First-principles data

Crystal & Symmetry & System & Theory & Remark & Result & measured \\
\hline
cubic CuNi$_3$ & Pm-3m & at 8 GPa & PBEsol & - & ⟨v$_F$⟩ 2.731 10⁵ m/s; maximum local spin moment 0.474 μB & - \\
La2GaAlO6 & P4/mcc & - & PBEsol & - & computed electronic band gap 3.41 eV & - \\
CuInAl4S8 & R3m & -1.5% biaxial strain in the (11-20) plane & SevenNet-0 (machine-learned potential) & - & V/N 18.5 Å³ per atom & - \\
HfSnS4 & - & sheet & PBEsol & - & ΔH$_f$ -0.96 eV/atom & - \\
wurtzite CSi & - & hexagonal wurtzite as starting point & PBE+D3 & - & Debye temperature from elastic constants 1164 K & CSi (3C, F-43m): Debye temperature 1200 K \\
Pt3Au2CuSn6 & P-3m1 & - & PW91 & - & near-Fermi-level density of states (DOS, window half-width ≈ 0.4 eV) 0.437 states/eV per atom & - \\
tetragonal Co$_3$Mn$_3$N$_2$Ni$_2$ & P-4m2 & - & PET-OMat-S (machine-learned potential) & without LO-TO splitting & highest-frequency Γ mode without LO–TO splitting 631 cm⁻¹ & - \\
orthorhombic FeIP & Pmn2$_1$ & [010] axis strained uniaxially by -2% & PBEsol+U & - & V/N 17.3 Å³ per atom & - \\